RPA@PBEsol predicts that Al2CoFeMn2 (P4mm) (remark: doubtful: it includes the strain energy of another functional's geometry) has a mixing enthalpy with respect to P4/nmm MnFeAl and P4/nmm MnCoAl of -24.13 meV per atom.